DFT results

| Formula | Symmetry | Functional | Remark | Lowest optical phonon at the zone centre (negative if imaginary) [cm⁻¹] |
|---|---|---|---|---|
| Sc6Au5Ag | Cmmm | DFT-PBEsol | - | 15.76 |
| Mo1 Ni1 Pd1 Pt1 | P4mm | DFT-PBEsol | - | 106.4 |
| P1 Pd4 Si1 | I4$_{1}$/amd | PET-MAD-S 1.6 (machine-learned potential) | - | 88.32 |
| InAlS2Se | Cmc21 | PET-OMAD-S+D3(BJ) (machine-learned potential) | - | 41.16 |
| Mg2 Rh1 Sr1 | Cmcm | PET-OMAD-S (machine-learned potential) | - | 66.01 |
| Ca2 Ge1 S4 | Fddd | DFT-PBEsol | - | 67.68 |
| Cu1 Nb1 Ru2 Ta2 | P4mm | PET-OMat-S (machine-learned potential) | doubtful: it relaxed to a cell whose proportions differ from the given one's by over 8% | 77.62 |
| Hf2 Ru1 Zn1 | P4/mmm | DFT-PBEsol | - | 88.88 |
| Mg2 Pd3 Zn4 | C2/m | PET-OMat-S (machine-learned potential) | - | 72.08 |
| Ir2 La1 Zr2 | I4/mmm | DFT-PBEsol | - | 75.31 |
| Cr1 Li2 Na1 O4 | I$\bar{4}$2m | DFT-PBEsol | - | 127.2 |
| Fe1 Ga4 Ir1 Y2 | Amm2 | PET-OMat-S (machine-learned potential) | not the ground state | 58.26 |
| Ca1 Ga1 Ge1 Pd2 | P4/nmm | PET-OMAD-S (machine-learned potential) | - | 50.21 |
| Hf4NbS10 | C2/m | rVV10 | - | 38.24 |
| Al2 Au7 Cu1 | I4/mmm | PET-OMAD-S (machine-learned potential) | doubtful: it relaxed to a cell whose proportions differ from the given one's by over 8% | 43.95 |
| C2 Nb2 Ta1 V1 | P3m1 | DFT-PBEsol | - | 71.64 |